Formula & System & Theory & Remark & Energy difference from the wurtzite phase, E − E_wurtzite [meV per formula unit] \\
\hline
AlN:Li,Hf (4.17 and 8.33 cat%, respectively), layered hexagonal structure with the layers fixed flat & fully relaxed Al42Hf4Li2N48 supercell, one special quasi-random structure & DFT (PBEsol) & not checked against measurements & 121.1 \\